DFT results

## (110) facet of ZnF₂, ligand transfer F* + SiCl3(CH3) → Cl* + SiFCl2(CH3), which hands Cl to a top Zn atom (originally bonded to 5 F), periodic surface cell, 1.65 nm² in area
HSE06-D3(BJ)//r²SCAN+rVV10 results
remark: r2SCAN+rVV10 missed its lab check on barriers; a more strongly bound state lies off this path
max_(i<j) (E_j − E_i) along the reaction path, including desorption: 0.78 eV

## 2×1-reconstructed Ge(001), otherwise H-terminated, reaction SiH2Cl* + H* → SiH2* + HCl(g) (elimination from an adsorbed fragment; the group's Cl leaves with the other site's H) at neighbouring atoms of two dimers in one row (Ge-SiH2Cl and Ge-H), slab model with a 2.56 nm² lateral cell
rev-vdW-DF2//r²SCAN+rVV10 results
remark: not checked against measurements; the path ends above the lowest product, and the step's own rise may be far lower; the path's product lies well above the lowest
ΔE‡_overall, largest rise from any state to a subsequent one, desorption step included: 2.57 eV

## inward diffusion of O at the Ir(100) surface, 1.7 O atoms/nm², from its most stable site on the surface to that up to 2.15 Å deep
BEEF-vdW on rescaled rev-vdW-DF2 geometries results
remark: the same calculation in rev-vdW-DF2 missed its lab check; the real surface reconstructs, unlike this one
overall energy barrier without zero-point correction: 3.27 eV

## outward diffusion of H at the Al-terminated Al3Ti(110) surface, the most weakly bound atom of an adsorbed layer of 10.0 H atoms/nm² (7 per cell), with the others left on the surface, from its most stable site up to 2.15 Å deep to that on the surface
RPBE on rescaled rev-vdW-DF2 geometries results
remark: not checked against measurements
overall energy barrier without zero-point correction: 0.14 eV

## outward hopping of atomic O at the Pd(111) facet, most weakly bound atom of a 5.0 atoms/nm² O adlayer (3 per cell), the rest remaining adsorbed, from its most stable site at a depth of 2.15–4.3 Å to its most stable subsurface site within 2.15 Å of the surface
RPBE on rescaled rev-vdW-DF2 geometries results
remark: not checked against measurements
overall energy barrier without zero-point correction: 0.85 eV

## inward diffusion of H at the Si/Ti-terminated TiSi(210) surface, axes b < c < a, the most weakly bound atom of an adsorbed layer of 10.3 H atoms/nm² (10 per cell), with the others left on the surface, from its most stable site up to 2.15 Å deep to that 2.15 to 4.3 Å deep
RPBE on rescaled rev-vdW-DF2 geometries results
remark: not checked against measurements; the saddle leads to a state with another adatom moved
overall energy barrier without zero-point correction: 0.83 eV

## inward diffusion of O at the Ni-terminated δ-Ni₂Si(100) surface, a, b, c labelled so that b < a < c, most weakly bound adatom of the O layer at 9.6 atoms per square nanometre (5 per cell), all other adatoms left adsorbed, from the lowest-energy site on the surface to the lowest-energy site no deeper than 2.15 Å
r²SCAN+rVV10 on rescaled rev-vdW-DF2 geometries results
remark: not checked against measurements; metastable, as a structure with another adatom moved lies lower; magnetic, but relaxed without spin; the highest saddle may be that of a move along the surface; the saddle leads to a state with another adatom moved
overall energy barrier without zero-point correction: 0.56 eV

## fluorinated monoclinic HfO2(-111), with 18.3 F per nm², ligand transfer F* + TiCl4 → Cl* + TiFCl3, which hands Cl to a top Hf atom (originally bonded to 5 F and 3 O; already with 2 Cl in place of as many F; already 2.8 Å from its original site), 1.31 nm² cell
ωB97M-V//r²SCAN+rVV10 results
remark: r2SCAN+rVV10 missed its lab check on barriers; a higher saddle may lie on the way; a ligand has nearly transferred in the adsorbed state; a lower path may exist; a more strongly bound state lies off this path; includes a rearrangement after desorption; the barrier may be largely the molecule's release from another site; the starting surface has a lower form; the surface is metastable, as it has a lower form
max_(i<j) (E_j − E_i) along the reaction path, including desorption: 1.60 eV

## inward N diffusion at Pt(111), 10.6 N/nm² adlayer (5/cell), weakest-bound atom, subsurface ≤ 2.15 Å deep → 2.15–4.3 Å deep, most stable site of each range, rest on the surface
RPBE on rescaled rev-vdW-DF2 geometries results
remark: not checked against measurements
overall energy barrier without zero-point correction: 1.11 eV

## α-cristobalite SiO₂(101) with a surface chlorine density of 4.9 nm⁻², etch step (*O)3SiCl + HF(g) + NH3(g) → (*O)2SiClF + *OH + NH3(g) (HF breaking the Si-O back bond, with NH3 as the proton's relay), simulation box with 1.63 nm² in-plane area
rev-vdW-DF2//r²SCAN+rVV10 results
remark: r2SCAN+rVV10 missed its lab check on barriers; a better way to the gas may need less
ΔE_overall (maximum of later-state minus earlier-state energy, incl. desorption): 1.14 eV